Simulation summary

[GGA-PBEsol] ordered Hf0.5Ti3.5CN (space group Pmm2, no. 25), neutral nitrogen-on-carbon antisite defect (site 1 of 2), 36-atom supercell, elemental reference states: formation enthalpy = -2.3 eV
[r²SCAN] PtCa2O4 (100) surface (space group Pbam, no. 55), thickness t = 5.7 Å: electron affinity (EA) = 3.5 eV
[HSE] PtCo3Rh, thin (11-20)-oriented layer, ~8 Å thick, outermost Rh replaced by Ni: DOS within ~0.2 eV of E_F = 0.278 states/eV per atom, electron spin polarization in an energy window around E_F = 0.48 %, maximum local spin moment = 2.325 μB
[r²SCAN] GaMnMg2N4 (110) surface (space group Pmn2_1, no. 31), thickness t = 8.5 Å: maximum local spin moment = 1.711 μB
[GGA-PBEsol] Lu2CsBr7 (space group Cmmm, no. 65): Debye temperature derived from elastic moduli = 178.2 K
[HSE12] RuVBaO6 (11-20) surface (space group P312, no. 149), thickness t = 5.1 Å (remark: not the ground state; doubtful: it includes the strain energy of another functional's geometry): E_surf = 0.2 J/m²
[HSE06+D3] CaS2O6 (space group R3, no. 146), freestanding sheet, 1-layer-thick film: calculated E_g = 7.5 eV
[LC-ωPBE] quadruple perovskite CaCu3Mn4O12 (space group Im-3) (remark: doubtful): calculated largest energy gap near the Fermi level = 5.896 eV, calculated highest occupied to lowest unoccupied eigenvalue gap = 5.896 eV, maximum local spin moment = 2.857 μB
[rMS-RPBEl] monoclinic LaTaO4 (space group P21/c), Sn substituting for Ta, 1 in 4 (remark: doubtful: it includes the strain energy of another functional's geometry): energy of substitution = 6.6 eV
[r²SCAN] fluorite-type CoSi2, magnesium replacing silicon, 1 in every 16 substituted: energy of substitution = 1.5 eV
[r2SCAN+rVV10] Ruddlesden–Popper NiK2F4 (remark: not the ground state): maximum local spin moment = 1.726 μB [experimental value: ordered moment = 2 μB (NiK2F4 type, for Ni)]
[GGA-PBEsol] InCo2Nb2 (space group P4/mbm, no. 127): ΔH_f = -0.2 eV atom⁻¹
[HSE] HgZn4S3Se2 (space group Imm2), neutral Se-on-S antisite (site 3 of 3), 30-atom cell: calculated largest energy gap near the Fermi level = 2.032 eV, calculated highest occupied to lowest unoccupied eigenvalue gap = 2.032 eV
[HSE12+SOC] ordered Hf0.5Ti0.5GeO4 (space group P2, no. 3): calculated largest energy gap near the Fermi level = 4.945 eV, calculated highest occupied to lowest unoccupied eigenvalue gap = 4.945 eV
[PET-OMat-S (machine-learned potential)] LaCuGa (space group P31m), neutral Cu vacancy (next to 3 Ga and 6 La), 27-atom cell, from the pure elements: formation enthalpy = 0.2 eV
[GGA-PBEsol] ordered Mg2IrGe0.5Si0.5 (11-20) surface (space group P-6m2, no. 187), thickness t = 4.2 Å: E_vac − E_F = 3.9 eV
[HSE06+D3] SbAsO3 (space group P21/c), sheet, 2 layers: energy of cleavage = 0.2 J/m²
[LDA] W2Mo3S2Se8, sheet: electron affinity (EA) = 4.0 eV
[rev-vdW-DF2] In2HfSe3 (space group P21/m): ΔH_f = -0.8 eV atom⁻¹
[r2SCAN+SOC] Zn5Cu4Rh (101) surface (space group P4/mmm, no. 123), thickness t = 8.7 Å: E_vac − E_F = 4.3 eV
[GGA-PBEsol] MnFe3Pt (space group Fmm2) (remark: doubtful: the cells may differ in a second way, such as a distortion that only some of them made, so their differences needn't come from the stated change): density = 11.36 g/cc, average distance from each atom to its closest neighbor = 2.478 Å, mean bond length at the Pt site for 14-fold coordination = 2.749 Å
[MS-B86bl] Al3Ir (space group P6_3/mmc, no. 194), gallium replacing aluminum (11-fold site), 16.7% Ga substitution: DOS within ~0.4 eV of E_F = 0.247 states/eV per atom
[r²SCAN] Sn2Zn2Eu (space group P4/nmm, no. 129), neutral tin-site vacancy (5-fold site), 30-site supercell: DOS within ~0.4 eV of E_F = 0.945 states/eV per atom, electron spin polarization in an energy window around E_F = 71.50 %, total magnetization of the cell = 41.85 μB, maximum local spin moment = 6.948 μB
[PET-OMat-S (machine-learned potential)] Ag4Mg2Sr (space group I4/mmm, no. 139): volume per atom = 22 Å³/atom
[HSE] Zn2Y3Si4 (010) surface (space group C2/m, no. 12), thickness t = 8.1 Å: DOS within ~0.2 eV of E_F = 0.342 states/eV per atom
[HSE] SnRhSr (space group P4/nmm, no. 129), neutral tin-site vacancy, 24-atom supercell, elemental reference states (remark: doubtful: it includes the strain energy of another functional's geometry): formation enthalpy = 2.7 eV
[rVV10] Sn4ZrSe10 (space group P-3m1, no. 164), neutral tin-site vacancy (site 2 of 2), 45-site supercell (remark: doubtful): total magnetization of the cell = 0.222 μB, maximum local spin moment = 0.057 μB
[WC] GaNbZr (100) surface (space group P4/nmm, no. 129), thickness t = 9.6 Å (remark: doubtful: it includes the strain energy of another functional's geometry): E_surf = 2.3 J/m²
[GGA-PBEsol] In5CuAg8 (space group P3m1, no. 156), platinum replacing silver (site 2 of 8), 4.17% Pt substitution (remark: doubtful: the cells may differ in a second way, such as a distortion that only some of them made, so their differences needn't come from the stated change): DOS within ~0.4 eV of E_F = 0.297 states/eV per atom
[optB86b-vdW] Al6Ni5Pt (space group Pmmm, no. 47), neutral platinum-on-aluminum antisite defect (next to 6 Al, 6 Ni and 2 Pt), 24-site supercell: DOS within ~0.4 eV of E_F = 0.463 states/eV per atom
[HSEsol] wadsleyite (Mg2SiO4) (space group Imma): calculated largest energy gap near the Fermi level = 6.525 eV, calculated highest occupied to lowest unoccupied eigenvalue gap = 6.525 eV [experimental value: Mg2SiO4 (forsterite, Pnma): band gap = 8.8 eV (298 K, approximate value)]
[GGA-PBEsol] Fe2Sr3O4Cl2 (space group I4/mmm, no. 139), neutral hydrogen at an interstitial site, 33-site supercell: DOS within ~0.4 eV of E_F = 0.334 states/eV per atom, electron spin polarization in an energy window around E_F = -75.06 %, total magnetization of the cell = 18.48 μB, maximum local spin moment = 2.936 μB